| Compound | System | Method | Remark | Result |
|---|---|---|---|---|
| interstitial O in amorphous In-Ga oxide (In:Ga = 1:1) | at a site where it rests at charge 0 as a peroxide ion, with O bonded to Ga at 1.89 Å, In at 2.21 Å, and O bonded to In at 2.15 Å, Ga at 2.27 Å, In at 2.37 Å | DFT (r2SCAN) | a learned potential made the glass; not checked against measurements, and a related check on crystals missed; a single hole may be bound too weakly; one site in one model | effective correlation energy U -0.03 eV |
| oxygen interstitial (O_i) in a-In-Ga-Zn-O with In:Ga:Zn = 1:1:2 | site with a peroxo group for q = 0, binding Ga (1.93 Å) and In (2.19 Å) through one O, In (2.07 Å) and Zn (2.20 Å) through the other | HISS | a learned potential made the glass; not checked against measurements, and a related check on crystals missed; a single hole may be bound too weakly; one site in one model | effective correlation energy U -0.42 eV |
| substitutional nitrogen impurity (N_O) in amorphous In-Ga-Zn-O of composition In:Ga:Zn = 5:1:6 | O site, originally CN = 4 with r(O–Zn) = 1.91, 1.93, 1.94, 1.98 Å | HISS | a learned potential made the glass; not checked against measurements, and a related check on crystals missed; a single hole may be bound too weakly; one site in one model | effective correlation energy U 0.43 eV |
| nitrogen substituting for oxygen in amorphous InGaZnO₄ with a low density of 5.24 g/cm³ | site: O, original bonds: O–Ga 1.86 Å, O–Ga 1.88 Å, O–Zn 2.04 Å | HSE06 (relaxed in HSE06) | a learned potential made the glass; not checked against measurements, and a related check on crystals missed; one site in one model | effective correlation energy U 0.60 eV |
| an O vacancy near the interface of amorphous HfO2 on amorphous In2O3 | 6.5 Å into the amorphous In2O3 from interface 2, at a site bonded to 4 In | hybrid DFT (HSE06) | one site in one model; not converged with the cell's size; a lower structure may be missing; this method missed its lab check | effective correlation energy U (charge +1) -0.86 eV |
| N on O's site in amorphous In-Zn oxide (In:Zn = 1:3) | at an O site originally bonded to Zn at 1.92 Å, Zn at 2.15 Å, In at 2.17 Å, In at 2.43 Å | DD-PBE0 | a learned potential made the glass; not checked against measurements, and a related check on crystals missed; a single hole may be bound too weakly; one site in one model; includes a lasting rearrangement of the glass | effective correlation energy U -0.41 eV |
| Si dangling bond with two Si and one O back bonds near the interface of Si(001) with an Al₂O₃/SiO₂ stack | 0.6 Å beneath the top (001) surface of Si in contact with SiO₂, interface 1 | TASK | one site in one model; the same calculation in HSE06 failed its lab check | effective correlation energy U (charge 0) 1.11 eV |
| interstitial O in amorphous In-Ga-O with an In/Ga atomic ratio of 1/2 | peroxide-type site, coordination in charge state 0: O_a (Ga 1.95 Å, In 2.20 Å), O_b (Ga 2.02 Å, In 2.17 Å) | hybrid DFT (HSE06) | a learned potential made the glass; not checked against measurements, and a related check on crystals missed; a single hole may be bound too weakly; one site in one model | effective correlation energy U -0.61 eV |
| O vacancy near the interface of Hf₀.₅Zr₀.₅O₂/SiO₂ on the Si(001) substrate | 0.9 Å into the amorphous Hf0.5Zr0.5O2 from interface 3, the second interface of SiO2 with Hf0.5Zr0.5O2, at a site bonded to 1 Si + 2 Zr | HISS | one site in one model; includes a wider rearrangement of the stack; not converged with the cell's size; a lower structure may be missing; the same calculation in HSE06 missed its lab check | effective correlation energy U (charge +1) -1.88 eV |
| interstitial O in amorphous In-Ga-Zn oxide (In:Ga:Zn = 1:1:4) | at a site where it rests at charge 0 as a peroxide ion, with O bonded to Zn at 1.94 Å, Zn at 2.02 Å, Zn at 2.26 Å, and O bonded to In at 2.11 Å, In at 2.19 Å | DFT (r2SCAN) | a learned potential made the glass; not checked against measurements, and a related check on crystals missed; a single hole may be bound too weakly; one site in one model | effective correlation energy U -0.57 eV |
| interstitial O₂ molecule in a-InGaZnO of composition In:Ga:Zn = 1:3:6 | void-adjacent site where it sits as triplet O₂ in charge state 0, neither O bonded to a metal | DD-PBE0 | a learned potential made the glass; not checked against measurements, and a related check on crystals missed; one site in one model; includes a lasting rearrangement of the glass | effective correlation energy U 0.17 eV |
| vacant O site near the interface of SiO₂ on both polar faces of GaN | 1.2 Å from the Ga-face GaN (0001) interface (interface 1) into the amorphous SiO₂, bonded to 1 Ga + 1 Si | HISS | one site in one model; the same calculation in HSE06 missed its lab check | effective correlation energy U (charge +1) -0.34 eV |